| formula | system | theory | remark | axial part (A∥ − A_iso)/2 of the ⁵³Cr hyperfine tensor [MHz] |
|---|---|---|---|---|
| rocksalt magnesium monoxide | substitutional chromium impurity at the magnesium site, charge +2, spin 1, about C2h symmetry, nucleus: Cr with 6 O at 1.92 to 1.99 Å, part of the defect and with the most spin | r2SCAN on HSE06 geometries | transition-metal guests' couplings missed their lab check; the orbital term is left out, and may be large; in a test radical the isotropic part was over 25% off the all-electron value | -12.3 |